First-principles data

According to r2SCAN, Y3Pd7As4 [No. 12] has an Y 4d PDOS at E_F (states/eV/Y atom) of 0.41, a Pd 4d PDOS at E_F (states/eV/Pd atom) of 0.46, an As 4s PDOS at E_F (states/eV/As atom) of 0.026 and an As 4p PDOS at E_F (states/eV/As atom) of 0.57. According to r2SCAN, La3Rh8Pd [No. 166] has a R(450 nm) of 57 %, a R(550 nm) of 63 %, a R(633 nm) of 66 % and a R(650 nm) of 67 %. At the r2SCAN level, Ta3NbW [No. 12] shows a ⟨V_Bader⟩(Ta) of 17.0 Å^3, a ⟨V_Bader⟩(Nb) of 16.4 Å^3 and a ⟨V_Bader⟩(W) of 20.2 Å^3. According to r2SCAN+rVV10, BiSn3Te6 [No. 11] has a closest Sn–Te contact distance of 2.92 Å and a closest Bi–Te contact distance of 3.04 Å. According to r2SCAN+rVV10, CuZnTe2 [R3m] has an ω_p of 3.86 eV, a Fermi-surface rms average of v_F of 5.82 ×10⁵ m/s, a product of electrical resistivity ρ and carrier mean free path λ of 20.0 ×10⁻¹⁶ Ω m², a lowest free-carrier plasma energy of 3.57 eV, a ħω_p (max) of 4.00 eV and a best-axis ρλ of 18.4 ×10⁻¹⁶ Ω m². At the r2SCAN level, BaIrAs2 [No. 63] shows a free-carrier plasma energy without interband screening of 3.71 eV, a smallest eigenvalue of the unscreened plasma frequency tensor of 2.95 eV, a lowest-energy plasmon of 12.85 eV, a solar absorptivity of the opaque material of 48 %, a T_lum (film thickness 10 nm) of 33 % and a spectral width of the indefinite-permittivity range of 0.00 eV. According to r2SCAN, Sr2Rh4InSn3 [No. 115] has an In quadrupolar coupling magnitude of 17.2 MHz and a highest In NQR frequency of 2.87 MHz. At the r2SCAN+rVV10 level, K3HoBr6 [No. 14] (remark: 4f levels left out) shows an energy above the convex hull of 11 meV per atom and a D_calc of 3.69 g/cm³.